The etch step (*Ge)2(*SiH)GeH + H2O(g) + H2O(g) → (*Ge)2(*SiH)Ge(OH) + H2(g) + H2O(g) (H2O replacing H, with a second H2O as the proton's relay) on Si0.5Ge0.5(100)-(2×1), with one H on each dimer atom (1.22 nm² cell) was studied in r²SCAN+rVV10 (remark: one random arrangement of the alloy), where its length of the new Ge-O bond in the product equals 1.80 Å.
Within r²SCAN+rVV10, the reaction O-H* + GeH4 → O-GeH3* + H2 on amorphous HfO₂ film surface with an areal OH density of 6.7/nm² (1.19 nm² cell) (remark: one patch of a glass that a learned potential made) is found to have a length of the new Ge-O bond in the product of 1.82 Å.
The etch step (*Ge)3GeH + H2O(g) + H2O(g) → (*Ge)2GeH(OH) + *GeH + H2O(g) (H2O breaking the Ge-Ge back bond, with a second H2O as the proton's relay) on (111) surface of germanium with every outermost atom terminated by a single hydrogen atom (1.25 nm² cell) was studied in r²SCAN+rVV10, where its length of the new Ge-O bond in the product equals 1.82 Å and its length of the new Ge-H bond in the product equals 1.54 Å.
Within r²SCAN+rVV10, the reaction Ge2H6 → GeH2(GeH3)* + H* (opening one of the surface's Si-O bonds) on dried a-SiO₂ with strained, exposed Si sites and 1.4 free OH/nm² (1.45 nm² cell) (remark: one patch of a glass that a learned potential made; the slab has a lower form) is found to have a length of the new Ge-O bond in the product of 1.81 Å and a length of the new H-Si bond in the product of 1.45 Å.